Calculated properties

compound & case & theory & remark & Al-H distance in the transition state (breaking bond) [Å] & magnitude of the transition state's imaginary frequency (rigid slab) [cm-1] & net Bader charge on the adsorbate in the transition state [e] & zero-point correction to the forward barrier [eV] \\
\hline
reaction AlH3(N(CH3)3)* → AlH2(N(CH3)3)* + H* on Al-terminated RuAl(100) precovered with 5.6 Cl per nm² & 1.07 nm² surface supercell & rev-vdW-DF2 & the search may have missed a lower arrangement of the layer & 2.51 & 614 & 0.03 & 0.00 \\